{"formula": "FeNi2Co", "sg": "I-4m2, No. 119", "xc": "GGA-PBEsol", "Drude plasma energy ħω_p along the c axis [eV]": 5.847, "⟨ρλ⟩ (orientational average) [10⁻¹⁶ Ω m²]": 7.049, "product of resistivity and electron mean free path in the ab plane [10⁻¹⁶ Ω m²]": 7.369, "c-axis resistivity scaling figure of merit (ρ0λ) [10⁻¹⁶ Ω m²]": 6.486}
{"formula": "CuAu-type PtNi", "xc": "GGA-PBEsol", "Drude plasma energy ħω_p along the c axis [eV]": 6.812, "⟨ρλ⟩ (orientational average) [10⁻¹⁶ Ω m²]": 4.771, "product of resistivity and electron mean free path in the ab plane [10⁻¹⁶ Ω m²]": 4.754, "c-axis resistivity scaling figure of merit (ρ0λ) [10⁻¹⁶ Ω m²]": 4.805}
{"formula": "InBi", "sg": "P4/nmm", "xc": "PBE+D3(BJ)", "remark": "doubtful", "Drude plasma energy ħω_p along the c axis [eV]": 3.303, "c-axis resistivity scaling figure of merit (ρ0λ) [10⁻¹⁶ Ω m²]": 39.08}
{"formula": "CoPtFe2", "sg": "I4/mmm, No. 139", "case": "fixed Fe2PtPd cell", "xc": "GGA-PBEsol", "Drude plasma energy ħω_p along the c axis [eV]": 5.443, "⟨ρλ⟩ (orientational average) [10⁻¹⁶ Ω m²]": 7.082, "product of resistivity and electron mean free path in the ab plane [10⁻¹⁶ Ω m²]": 6.279, "c-axis resistivity scaling figure of merit (ρ0λ) [10⁻¹⁶ Ω m²]": 9.516}
{"formula": "NiPtFe2", "sg": "P3m1, No. 156", "case": "fixed Ru2PtNi cell", "xc": "GGA-PBE", "remark": "doubtful", "Drude plasma energy ħω_p along the c axis [eV]": 4.269}
{"formula": "CrTa2CN2", "sg": "P-6m2, No. 187", "xc": "GGA-PBEsol", "remark": "doubtful", "Drude plasma energy ħω_p along the c axis [eV]": 1.079, "c-axis resistivity scaling figure of merit (ρ0λ) [10⁻¹⁶ Ω m²]": 69.94}
{"formula": "CrW2N3", "sg": "P-6m2, No. 187", "case": "fixed W2MoN3 cell", "xc": "GGA-PBE", "remark": "doubtful", "Drude plasma energy ħω_p along the c axis [eV]": 2.253}